PbBi₆S₁₀ [R3̄m, #166]; r2SCAN+rVV10 shifted to the HSE06 gap; calculated onset above band gap: 0.61 eV; onset of direct absorption at 10 per μm: 2.20 eV; direct absorption at 589 nm: 5.1 per μm; efficiency of an ideal solar cell 0.5 μm thick by direct absorption: 20.1 %
La2PdAu4Ga3 [P-4m2]; r2SCAN; nearest neighbours (Au–Ga): 2.50 Å; nearest neighbours (Pd–Au): 2.68 Å; nearest neighbours (La–Au): 3.31 Å
SrSnO₃ [P2₁/m, #11]; r2SCAN; elastic constant (C44): 38.4 GPa; elastic constant (C55): 27.8 GPa; elastic constant (C66): 59.3 GPa; elastic constant (C15): 27.4 GPa; elastic constant (C25): 8.6 GPa; elastic constant (C35): 30.2 GPa
NbB5O10 [P21/c]; r2SCAN + SOC; valence spin splitting: 0.00 meV; valence spin splitting coefficient α: 0.00 eV Å; conduction spin splitting: 0.00 meV; conduction spin splitting coefficient α: 0.00 eV Å
Ta₂Al₄C₅ [R3̄m, #166]; r2SCAN; states at the Fermi level: 0.13 per eV per atom
Ba₂GaGe [P2₁/m, #11]; r2SCAN; mean Bader basin volume (Ba): 32.5 Å³; mean Bader basin volume (Ga): 34.3 Å³; mean Bader basin volume (Ge): 38.1 Å³
ScMg2Pt3 [P4/mmm]; r2SCAN; field gradient Vzz (Sc): 1.65 ×10²¹ V/m²; field gradient's asymmetry (Sc): 0.00; quadrupole coupling size (Sc): 8.76 MHz; highest NQR line (Sc): 1.88 MHz; field gradient Vzz (Mg): 0.45 ×10²¹ V/m²; field gradient's asymmetry (Mg): 0.00
triclinic Ca₅(AsO₄)₃F apatite; r2SCAN; distance to the next valence band: 0.00 eV
RuOF₂ [P2₁/c, #14]; r2SCAN shifted to the HSE06 gap; calculated onset above band gap: 0.10 eV; onset of direct absorption at 10 per μm: 2.23 eV; direct absorption at 589 nm: 0.00 per μm; efficiency of an ideal solar cell 0.5 μm thick by direct absorption: 18.7 %
Ba₃AlHO₄ [Pnma, #62]; r2SCAN; distance to the next valence band: 0.00 eV
La5Ru2Pt [I4/mcm]; r2SCAN; interband ε2 (0.5 eV): 99; interband ε2 (0.75 eV): 63; interband ε2 (1 eV): 51; interband ε2 (1.25 eV): 38; interband ε2 (1.5 eV): 31; interband ε2 (2 eV): 24
GdAu [Pm3̄m, #221]; r2SCAN; calculated band gap: 0.00 eV
TlSrSBr [R3m, #160]; r2SCAN+rVV10 shifted to the HSE06 gap; onset of direct absorption at 1 per μm: 3.62 eV; calculated onset above band gap: 0.22 eV; onset of direct absorption at 10 per μm: 4.03 eV; direct absorption at 589 nm: 0.00 per μm; efficiency of an ideal solar cell 0.5 μm thick by direct absorption: 1.0 %
Zr4CuP [P4/mcc]; r2SCAN; calculated band gap: 0.00 eV
GeSb₄Se₄ [P3̄m1, #164]; r2SCAN+rVV10; states at the Fermi level per eV per atom of its element (Ge 4s): 0.001; states at the Fermi level per eV per atom of its element (Ge 4p): 0.021; states at the Fermi level per eV per atom of its element (Sb 5s): 0.002; states at the Fermi level per eV per atom of its element (Sb 5p): 0.016; states at the Fermi level per eV per atom of its element (Se 4p): 0.005
FePt₆Ag [P4/mmm, #123]; r2SCAN; calculated band gap: 0.00 eV